First-principles data

non-crystalline Ga-Zn oxide of metal composition Ga:Zn = 1:5, Zn atom (neighbours O at 1.95 and 2.00 Å; H at 1.64 Å; nearest metal Ga at 3.08 Å; 1.64 Å from the defect) at an O vacancy holding one H (charge 0; as H on metal; the missing O was bonded to 4 Zn; nearest metals Zn at 1.9 Å, Zn at 2.0 Å, Zn at 2.1 Å, Zn at 2.4 Å and Zn at 3.6 Å)
functional: r2SCAN
remark: not checked against measurements; a learned potential made the glass; the isotropic part lacks core polarization; this form is never the stable one in HSE06
isotropic value of the ⁶⁷Zn hyperfine A tensor: -13.3 MHz
⁶⁷Zn hyperfine principal value (smallest in magnitude): -9.8 MHz
⁶⁷Zn hyperfine tensor eigenvalue of second-largest magnitude: -14.2 MHz
⁶⁷Zn hyperfine coupling A_zz (largest-magnitude principal value): -15.9 MHz

amorphous Ga-Zn oxide (Ga:Zn = 2:1), Zn atom (neighbours O at 1.86, 1.88 and 1.91 Å; nearest metal Ga at 3.10 Å; 2.3 Å from the defect) at an O vacancy (charge +1; the missing O was bonded to 2 Ga and 1 Zn; nearest metals Ga at 1.7 Å, Zn at 2.3 Å, Ga at 3.1 Å, Ga at 3.3 Å and Ga at 3.4 Å)
functional: HSE06 on r2SCAN geometries
remark: not checked against measurements; a learned potential made the glass; it may ionize in a larger cell; the isotropic part lacks core polarization; this form is never the stable one in HSE06
isotropic value of the ⁶⁷Zn hyperfine A tensor: 13.0 MHz
⁶⁷Zn hyperfine principal value (smallest in magnitude): 11.0 MHz
⁶⁷Zn hyperfine tensor eigenvalue of second-largest magnitude: 12.0 MHz
⁶⁷Zn hyperfine coupling A_zz (largest-magnitude principal value): 16.1 MHz

non-crystalline Ga-Zn oxide of metal composition Ga:Zn = 5:1, Zn atom (neighbours O at 1.90, 1.96, 1.98 and 2.06 Å; nearest metal Zn at 3.00 Å; 2.45 Å from the defect) at an O vacancy with two H 3.8 and 4.0 Å away (charge +1; as unbonded H and H on metal; the missing O was bonded to 3 Ga; the metals nearest to the vacant site are Ga at 1.7 Å, Ga at 2.1 Å, Ga at 2.5 Å, Ga at 3.0 Å and Ga at 3.4 Å)
functional: r2SCAN
remark: a learned potential made the glass; the isotropic part lacks core polarization; this form is never the stable one in HSE06
isotropic value of the ⁶⁷Zn hyperfine A tensor: -16.1 MHz
⁶⁷Zn hyperfine principal value (smallest in magnitude): -14.9 MHz
⁶⁷Zn hyperfine tensor eigenvalue of second-largest magnitude: -16.3 MHz
⁶⁷Zn hyperfine coupling A_zz (largest-magnitude principal value): -17.1 MHz

low-density amorphous InGaZnO₄ (5.24 g/cm³), Zn atom (neighbours O at 1.86 and 2.00 Å; H at 1.64 Å; nearest metal Ga at 2.74 Å; 1.59 Å from the defect) at an O vacancy holding one H (charge 0; as H on metal; the missing O was bonded to 2 Ga and 1 Zn; nearest metals Zn at 1.6 Å, Ga at 1.9 Å, Ga at 2.7 Å, Zn at 2.8 Å and Zn at 3.6 Å)
functional: HSE06 on r2SCAN geometries
remark: not checked against measurements; a learned potential made the glass; the isotropic part lacks core polarization; this form is never the stable one in HSE06
isotropic value of the ⁶⁷Zn hyperfine A tensor: 10.5 MHz
⁶⁷Zn hyperfine principal value (smallest in magnitude): 0.2 MHz
⁶⁷Zn hyperfine tensor eigenvalue of second-largest magnitude: 2.8 MHz
⁶⁷Zn hyperfine coupling A_zz (largest-magnitude principal value): 28.6 MHz

non-crystalline In-Zn oxide of metal composition In:Zn = 1:5, Zn atom (neighbours O at 1.97, 2.00 and 2.02 Å; nearest metal Zn at 2.72 Å; 1.91 Å from the defect) with the most spin in its sphere at an O vacancy with one H 2.1 Å away (charge 0; as H on metal; the missing O was bonded to 4 Zn; the metals nearest to the vacant site are Zn at 1.9 Å, Zn at 2.0 Å, Zn at 2.1 Å, Zn at 2.4 Å and Zn at 2.7 Å)
functional: HSE06 on r2SCAN geometries
remark: not checked against measurements; a learned potential made the glass; it may ionize in a larger cell; the isotropic part lacks core polarization; this form is never the stable one in HSE06
isotropic value of the ⁶⁷Zn hyperfine A tensor: 322 MHz
⁶⁷Zn hyperfine principal value (smallest in magnitude): 313 MHz
⁶⁷Zn hyperfine tensor eigenvalue of second-largest magnitude: 313 MHz
⁶⁷Zn hyperfine coupling A_zz (largest-magnitude principal value): 339 MHz

amorphous In-Ga-Zn oxide (In:Ga:Zn = 1:2:1), Zn atom (neighbours O at 2.05, 2.05, 2.06 and 2.37 Å; H at 1.68 Å; nearest metal Ga at 2.92 Å; 1.68 Å from the defect) at an O vacancy holding one H (charge 0; as H on metal; the missing O was bonded to 1 In, 1 Ga and 1 Zn; nearest metals Ga at 1.8 Å, Zn at 2.2 Å, In at 2.5 Å, Zn at 3.2 Å and Ga at 3.2 Å)
functional: LAK on r2SCAN geometries
remark: not checked against measurements; a learned potential made the glass; the isotropic part lacks core polarization; this form is never the stable one in HSE06
isotropic value of the ⁶⁷Zn hyperfine A tensor: 44.6 MHz
⁶⁷Zn hyperfine principal value (smallest in magnitude): 42.9 MHz
⁶⁷Zn hyperfine tensor eigenvalue of second-largest magnitude: 43.0 MHz
⁶⁷Zn hyperfine coupling A_zz (largest-magnitude principal value): 48.0 MHz